Formula, Symmetry, System, Theory, Remark, Theoretical band-gap energy [eV]
GeSe4Ti, I4_1/a, -, PBEsol+DMFT, -, 0.00
Ag2Au5Pd2, C2/m, -, HSE06, -, 0.00
O3SiV, C2/c, -, HSE06, not the ground state, 2.38
(010) BaCuSbSe3 surface, P2_1/m, 8.2 Å film, HSE06, -, 1.84
AsLi2NaO4, Pmn2_1, -, HISS, -, 7.22
(110) Au2Ge2Sr surface, P4/nmm, 8.9 Å film, HSE06, -, 0.00
(11-20) AlBN2 surface, R3m, 5.7 Å film, GW (G0W0 from r2SCAN), -, 4.79
(11-20) Ge2MoW surface, P-6m2, 7.9 Å film, optB88-vdW, -, 0.00
BaMg2P2O8, P-3, "(10-11) surface, 12.0 Å film", r²SCAN, -, 4.86
GaIn3Sb4, Fmm2, -, rMGGAC, -, 1.32
(100) Ir2LaScTi surface, I-4m2, 8.5 Å film, GGA-PBEsol, -, 0.00
(10-10) Ca2InPd4Sn surface, P-3m1, 11.8 Å film, HSE06, -, 0.00